According to LDA, As substituting for Sb (4-fold site) in La2Ni4GeSb3 (space group P-4m2) (1 in 12) (remark: doubtful: it includes the strain energy of another functional's geometry) has a substitutional energy of -0.7 eV.
At the TM level, germanium on the aluminum site (site 4 of 4) in In3Al4As4Sb3 (space group Cm, monoclinic) (site fraction 1/12) (remark: doubtful: it includes the strain energy of another functional's geometry) shows a substitutional energy of 0.9 eV.
At the rSCAN level, indium on the cadmium site in magnesium cadmium mercury telluride MgCdHg2Te4 (space group P-42m, tetragonal) (site fraction 1/4) (remark: doubtful: it includes the strain energy of another functional's geometry) shows a substitutional energy of 0.9 eV.
According to HSE06+D3(BJ), platinum on the arsenic site (6-fold site) in α-As2Te3 (site fraction 1/12) (remark: doubtful: it includes the strain energy of another functional's geometry) has a substitutional energy of -0.6 eV.
According to PET-OMat-S (machine-learned potential), bismuth on the hafnium site (site 2 of 3) in ordered Hf0.75Ti0.25S2 (space group P2, monoclinic) (site fraction 1/6) has a substitutional energy of 4.2 eV.
At the PBEsol level, Pb substituting for Sc in YScIn2N4 (space group P2/m) (1 in 4) shows a substitutional energy of 6.1 eV.
According to r²SCAN+SOC, silicon on the phosphorus site in BaAs2P (space group C2/m, monoclinic) (site fraction 1/8) (remark: doubtful: it includes the strain energy of another functional's geometry) has a substitutional energy of 1.0 eV.
At the rev-vdW-DF2 level, silver on the magnesium site (14-fold site) in intermetallic BaMg6Sn2 (space group P4/mmm, tetragonal) (site fraction 1/24) (remark: doubtful: it includes the strain energy of another functional's geometry) shows a substitutional energy of -0.1 eV.
According to LDA, Ga substituting for Ti in TiCr2 (space group Fd-3m) (1 in 8) (remark: doubtful: it includes the strain energy of another functional's geometry) has a substitutional energy of 0.5 eV.
According to PBEsol, bromine on the oxygen site (site 1 of 2) in SiO2 (space group P6322, hexagonal) (site fraction 1/24) has a substitutional energy of 5.5 eV.
At the HSE06 level, antimony on the tin site (site 2 of 2) in a sheet of hafnium tin platinum selenide HfSn2PtSe8 (site fraction 1/6) (remark: doubtful: it includes the strain energy of another functional's geometry) shows a substitutional energy of 1.0 eV.
According to MACE-MPA-0 (machine-learned potential), lithium on the zinc site in intermetallic YSc2Pd4Zn (space group R-3m, rhombohedral) (site fraction 1/4) has a substitutional energy of 0.1 eV.